Crystal, Symmetry, System, Theory, Energy of formation [eV]
FeCo14Ge, P4/mmm, "neutral Vac_Co (site 3 of 5), relative to the pure elements, supercell of 32 atoms", r²SCAN, 1.83